First-principles data

1. reaction RuCl2(CO)3* + AlH3* → RuCl(CO)3* + AlH3Cl* on the Al-terminated RuAl(100) surface: optB88-vdW//rev-vdW-DF2 (remark: the same calculation in rev-vdW-DF2 missed its lab check; no saddle, as the path falls straight to the products) energy of the proposed path's top above the separately adsorbed reactants 0.27 eV
2. ruthenium (space group P63/mmc), free-standing (11-20) slab, 0.41 nm thick,, thickness 3 ML, temperature 300 K, current direction [1-100]: PBEsol + non-self-consistent spin-orbit coupling on rescaled r2SCAN geometries (remark: not checked against measurements; functionals differ widely on its moments) ballistic conductance per width 5.36 G₀/nm, ballistic conductance per cross-sectional area 1.03 ×10¹⁵ S/m², ratio to the bulk's ballistic conductance per area 0.730, ratio to the bulk's conductivity (at the same constant relaxation time) 0.318